Simulation summary

With r²SCAN+rVV10, we obtain for antimony(0001) deposited on corundum-structured alumina(0001) (remark: this method failed a lab check: a work of adhesion's change between two substrates) a work of separation of 0.430 J/m² and a work of adhesion (at most twice the metal's surface energy) of 0.429 J/m².